First-principles data

When Sc4PdGa2Al [R-3m] is calculated with r²SCAN, the density of states at the Fermi energy is 0.51 per eV per atom.